DFT results

Task: estimate the r²SCAN result for cubic Cs2NaInH6 (space group Fm-3m, no. 225) (at a pressure of 3 GPa).
Answer: lowest optical phonon at the zone centre (negative if imaginary) 86.46 cm⁻¹, mean electronic relative permittivity 3.794, long-wavelength refractive index (mean over directions) 1.948 and birefringence (extraordinary less ordinary index) 0.000

Task: estimate the r²SCAN result for RhPd5 (space group P4/mmm) (-1% biaxial strain in the (100) plane).
Answer: lowest optical phonon at the zone centre (negative if imaginary) 71.21 cm⁻¹